Simulation summary

| Compound | Symmetry | Case | Method | Remark | Result |
|---|---|---|---|---|---|
| CdCr2S4 | I41/amd | Sb substituting for Cd, 1 in 4 | PBEsol | doubtful: the moment doesn't fit the electron count, so bands are partly filled on this k-mesh | computed energy gap between occupied and unoccupied states 0.000 eV |
| Fe$_{2}$BaP$_{2}$O$_{8}$ | #148 | As substitutional on P, substituted fraction x = 1/8 | PBEsol | - | cell spin magnetic moment 32 Bohr magnetons; highest spin magnetic moment among all atomic sites 3.491 Bohr magnetons |
| AlCd$_{2}$AgS$_{4}$ | #121 | - | vdW-DF2 | doubtful: it includes the strain energy of another functional's geometry | formation energy from the elements -0.9 eV per atom |
| Fe$_{4}$OF$_{7}$ | #44 | Os substitutional on Fe (site 1 of 3), substituted fraction x = 1/12 | r2SCANh | - | computed largest eigenvalue gap in the neighborhood of the Fermi level 0.293 eV; computed energy gap between occupied and unoccupied states 0.248 eV; cell spin magnetic moment 3 Bohr magnetons; highest spin magnetic moment among all atomic sites 3.793 Bohr magnetons |
| WTl$_{2}$Br$_{6}$ | #87 | - | PBEsol | - | cell volume per atom 29 Å3/atom |
| spinel magnesium orthogermanate | - | B substitutional on Ge, substituted fraction x = 1/8 | r2SCAN | - | cell parameter a 8.198 angstrom; doped-site bond distance d$_{avg}$, averaged over the 4 nearest neighbours 1.533 angstrom; relative change in mean atomic volume -1.803 % |
| PtAgRbF$_{6}$ | #149 | O substitutional on F, doped with 16.7% oxygen | PBEsol | - | cell spin magnetic moment 1 Bohr magnetons; highest spin magnetic moment among all atomic sites 0.378 Bohr magnetons |
| MnFe$_{2}$GeN (100) surface | #140 | thickness t = 5.1 Å | r2SCAN | not the ground state | magnetic moment per atom 1.7 μB per atom |
| Al$_{5}$Rh$_{4}$Ru (110) surface | #123 | thickness t = 4.2 Å | HSE12 | - | workfunction 4.8 eV |
| MoNb$_{5}$ (010) surface | #65 | thickness t = 6.8 Å | MACE-MPA-0 (machine-learned potential) | - | γ$_{surf}$ 2.2 J/m^2 |
| AgRhMg$_{6}$ | #12 | Zn substitutional on Mg (13-fold site), substituted fraction x = 1/24 | HSE06 | - | substitution energy 0.1 eV |
| ZrHf$_{2}$Al$_{4}$C$_{6}$ | #160 | neutral Zr-on-Hf antisite defect (site 1 of 2), 52-atom host supercell, chemical potentials taken from the elemental phases | HSE06 | doubtful: it includes the strain energy of another functional's geometry | formation energy 0.1 eV |
| Ti2VSi3 | Amm2 | (010) surface, 7.5 Å film | PBEsol | - | average nearest-neighbor distance ⟨d$_{NN}$⟩ 2.504 angstrom; slab thickness between the outermost nuclei 5.782 angstrom; minimum distance between any two atoms 2.418 angstrom |
| MnTiO$_{4}$ | #66 | neutral Ti-on-Mn antisite defect, simulation box of 36 atoms | HSE06 | - | computed largest eigenvalue gap in the neighborhood of the Fermi level 3.108 eV; computed energy gap between occupied and unoccupied states 3.108 eV; cell spin magnetic moment 15 Bohr magnetons; highest spin magnetic moment among all atomic sites 2.729 Bohr magnetons |
| RhNb$_{3}$ | #225 | neutral Nb-on-Rh antisite defect, Nb-rich environment, 32 atoms per supercell | PBEsol | - | formation energy -0.4 eV |
| ThAu2In | - | (110) film, about 12 Å thick | PBEsol | - | workfunction 4.0 eV |
| At$_{2}$BrCl$_{5}$ | #8 | - | rVV10 | - | B$_{0}$ 15 GPa |
| Nb$_{3}$CN$_{2}$ (10$\bar{1}$0) surface | #189 | thickness t = 4.4 Å | r2SCAN | - | average DOS within approximately ±0.2 eV of the Fermi level 0.751 states/eV per atom |
| MnFeIr6 | P4/mmm | - | r2SCAN | - | average DOS within approximately ±0.4 eV of the Fermi level 0.907 states/eV per atom; spin polarisation near the Fermi level 45.89 %; highest spin magnetic moment among all atomic sites 3.142 Bohr magnetons |
| Ga$_{4}$Ir$_{2}$Sc | #166 | neutral vacancy on the Ga sublattice (11-fold site), 49-atom host supercell, chemical potentials taken from the elemental phases | SevenNet-l3i5 (machine-learned potential) | - | formation energy 1.3 eV |
| HfZrAsP | P-6m2 | Se substituting for P, 1 in 8 | r2SCAN | - | cell parameter a 3.754 angstrom; unit-cell edge length c 12.61 angstrom; doped-site bond distance d$_{avg}$, averaged over the 6 nearest neighbours 2.691 angstrom; relative change in mean atomic volume 0.744 % |
| GaPtGe | #216 | - | HSE12s+SOC | - | average DOS within approximately ±0.2 eV of the Fermi level 0.270 states/eV per atom; Fermi velocity averaged over the Fermi surface 10.57 10⁵ m/s |
| MgScZr2 | - | (110) film, about 9 Å thick | HSE06 | - | computed band-gap energy 0.0 eV |
| NiCoZr$_{3}$Si$_{3}$ | #38 | Fe substitutional on Ni, substituted fraction x = 1/6 | r2SCAN | - | average DOS within approximately ±0.4 eV of the Fermi level 0.677 states/eV per atom |